We ran HSE12 on CaPbF4 in P4/mmm (remark: doubtful: it includes the strain energy of another functional's geometry) and found that its excess enthalpy over a mechanical mixture of Fm-3m CaF2 and Fm-3m PbF2 is 21.10 meV atom⁻¹.